DFT results

F-43m GaAs(110) on P63/mmc CaIn2P2(10-10) was studied in r2SCAN+rVV10, where its work of separation equals 0.351 J/m², its shortest distance across equals 2.78 Å and its interface dipole equals 0.363 eV.
Within r2SCAN, the MoY–a-Al2O3 interface (remark: a learned potential made the glass; this method failed a lab check: effective work function on HfO₂) is found to have an effective work function of 3.45 eV.
Within r2SCAN+rVV10, hexagonal Hf(10-11) covered by cubic NbO(100) is found to have a work of separation of 4.34 J/m², a shortest distance across of 2.32 Å and a contact potential of -0.654 eV.
a cubic BaO(100)/rhombohedral MgAl2Se4(0001) stack was studied in r2SCAN+rVV10 with HSE06 band edges, where its valence offset (film less substrate) equals 0.959 eV and its conduction offset (film less substrate) equals 2.23 eV.
Within r2SCAN+rVV10 with HSE06 band edges, a hexagonal CdSe(10-10)/monoclinic SrGeO3(10-1) stack is found to have a valence offset (film less substrate) of 2.12 eV and a conduction offset (film less substrate) of -1.70 eV.
Within r2SCAN+rVV10, a two-layer CrCl3 slab (remark: this method failed a lab check: normal stiffness) is found to have a normal stiffness of 48.0 GPa/nm.
a MoSi2-type TaNi2(001) contact on sulvanite-type Cu3VSe4(110) was studied in r2SCAN+rVV10 with HSE06 band edges (remark: this method failed a lab check: a barrier's change between two metals on one substrate), where its electron barrier equals 0.651 eV and its hole barrier equals 1.05 eV.
a cubic HoTl(100) contact on tetragonal Ba2PbO4(001) was studied in r2SCAN+rVV10 with HSE06 band edges (remark: this method failed a lab check: a barrier's change between two metals on one substrate; 4f levels left out), where its electron barrier equals -0.182 eV and its hole barrier equals 2.59 eV.